Calculated properties

Within DFT-LDA, monolayer Al2Te3 in the α-In2Se3 structure (initialized polar with the tetrahedrally coordinated metal underneath the octahedrally coordinated one, then relaxed) (remark: not checked against measurements) is found to have a unit-cell parameter of 4.036 angstrom, a geometric thickness (between the outermost planes of atomic centers) of 6.83 angstrom, a z of the middle anion minus the mean metal z of 0.437 angstrom, an out-of-plane dipole moment per unit area P_2D (positive upward) of -11.66 pC/m and an electrostatic potential difference (top vacuum minus bottom vacuum) of -1.317 V.
a shorted capacitor of wurtzite Al0.67Sc0.33N (0001) on Ti-ended TiN(111) and under W(110) (8 cation planes thick, ordered alloy with zigzag chains of the rarer cation, rock-salt TiN and bcc W strained to fit the film, abrupt single-domain model, at the top electrode) was studied in LDA on r2SCAN+rVV10 geometries (remark: the same calculation in r2SCAN+rVV10 missed its lab check; the bottom electrode is strained by up to 5.6%; includes any change in the interface's bonding), where its electron barrier change ΔΦ_n upon polarization switching (away from the electrode minus toward it) equals -0.40 eV.
Within HSE, a substitutional ruthenium impurity at the zinc site (Ru_Zn) in MgZnO2 (#26) (chemically ordered alloy) is found to have a q_max (stable charge states) of 3 e and a lowest charge state that is stable of 0.00 e.
the gas-phase protolysis TiH3Cl + H2 → TiH4 + HCl was studied in collision-limit rate theory on PBE0-D3(BJ)//ωB97X-D3(BJ) (remark: the same calculation in ωB97M-V missed its lab check on rates; no saddle was found, and the real rate may be far lower), where its upper bound on log10(k_∞/cm³ molecule⁻¹ s⁻¹) at 100 °C equals -37.3, its upper bound on log10(k_∞/cm³ molecule⁻¹ s⁻¹) at 200 °C equals -31.2, its upper bound on log10(k_∞/cm³ molecule⁻¹ s⁻¹) at 300 °C equals -27.3 and its upper bound on log10(k_∞/cm³ molecule⁻¹ s⁻¹) at 400 °C equals -24.6.
An O atom (bonded to 3 In and 1 Zn; 3.37 Å from the defect) at interstitial H (charge -1; as a hydroxyl; nearest metals Zn at 2.3 Å, Zn at 2.6 Å, In at 2.7 Å, In at 2.9 Å and In at 2.9 Å) in amorphous multicomponent oxide with In, Ga and Zn cations in a mole ratio of 5:1:6 was studied in LAK on r2SCAN geometries (remark: such values missed their lab check; a learned potential made the glass; it may ionize in a larger cell; metals trap two of the electrons, and in HSE06 such forms are almost never as stable as charge +1; includes a lasting rearrangement of the glass), where its ¹⁷O QCC (C_Q) equals 3.00 MHz.
Within r2SCAN-D4//ωB97X-D3(BJ), Cu(acac)2(g) + O(g) → Cu(CH3C(O)CHC(CH2)O)(acac)(g) + OH(g) (acac: acetylacetonate) (remark: the same calculation in ωB97M-V missed its lab check on activation energies) is found to have an activation enthalpy at 298 K relative to the separated reactants on the doublet surface of -5.9 kJ mol⁻¹.
Within r2SCAN+rVV10, the band of the bend of OH bonded to Mo and two Zr (the lower in wavenumber of 2 such; one mode per cell) at the reacting site after the step O-H* + MoO2Cl2 → O-MoO2Cl* + HCl on hydroxylated monoclinic ZrO2(001), with 7.5 bridging OH per nm² (1.1 nm² cell) (remark: such values missed their lab check in r2SCAN+rVV10; the product may have lower forms; less sure, as it couples to atoms that were held) is found to have a wave number (harmonic) of 597 1/cm.
SF6 adsorbed on fluorinated bixbyite In2O3(111) with 3.4 bridging F per nm² (molecularly adsorbed at 0.56 per nm²) was studied in r2SCAN+rVV10, where its shortest adsorbate-surface F(ads)···In(surf) contact (non-bonded) equals 2.83 angstrom and its largest change in S-F bond length on adsorption equals 0.017 angstrom.
P trapped at a vacancy of Mo in MoSi2 (I4/mmm) (P next to 7 Si and 1 Mo, including the vacancy's formation, P taken from PH3 with release of H2, removed Mo referred to the pure element) was studied in r²SCAN (remark: not checked against measurements; vacancy energies converge slowly with the cell's size in this crystal), where its heat of solution without zero-point correction equals 5.91 eV and its heat of solution with zero-point correction equals 5.72 eV.
Within optB88-vdW//rev-vdW-DF2, the reaction NiCl2* → NiCl* + Cl* on Ni-terminated δ-Ni2Si(100) (axes b < a < c) precovered with 9.6 O per nm² (surface cell area 1.05 nm²) (remark: the same calculation in rev-vdW-DF2 missed its lab check on clean surfaces' barriers; the layer has a lower arrangement that the search missed; the barrier may be too high, as the path starts above the reactants' lowest state; the surface itself rearranges; the layer rearranges into a higher form than its reference, and a lower one may exist; may include a further rebuilding of the surface; the saddle is mainly another motion than the bond's breaking) is found to have a saddle-point energy with respect to the gaseous reactant of -2.88 eV and a ΔE_a,app (covered − clean), with gas-phase reference states of 0.67 eV.
An O atom (neighbours Zn at 1.96 Å (which has 4 O), Zn at 2.00 Å (4 O), Zn at 2.01 Å (4 O), In at 2.37 Å (6 O)) in amorphous In-Zn-O with In:Zn = 1:3 (quenched sample no. 6, free of defects, convolved with a 1 eV broadening function, energies calibrated on the observed peak of ZnO) was studied in r2SCAN with a full core hole (remark: not checked against measurements; a learned potential made the glass), where its oxygen K-edge photoabsorption cross section at peak 1 of 3 equals 1.00 Mb, its oxygen K-edge photoabsorption cross section at peak 2 of 3 equals 0.90 Mb and its O K-edge NEXAFS cross section at the 3rd of 3 maxima equals 0.49 Mb.
the SnS-type monolayer Si2SSe with Si and S in the upper half and Si and Se in the lower half (relaxed from a polar start) was studied in GGA-PBEsol (remark: not checked against measurements; another form is lower than the polar one), where its vacuum-aligned VBM (upper-side vacuum) equals -4.526 eV and its CB edge position vs. top vacuum level equals -4.007 eV.